DFT results

r2SCAN meta-GGA predicts that KDyTe₂ [R3̄m] has a volume per atom of 35.5 Å3/atom. r2SCAN meta-GGA gives Ag2Cd [C2/c] a volume per atom of 18.2 Å3/atom.